Crystal; Space group; System; Method; Lowest optical phonon at the zone centre (negative if imaginary) [cm⁻¹]; Mean electronic relative permittivity; Long-wavelength refractive index (mean over directions)
InGaAl₂P₄; Cm; (001) plane strained biaxially by -4.5%; DFT-r2SCAN; 58.63; 8.354; 2.890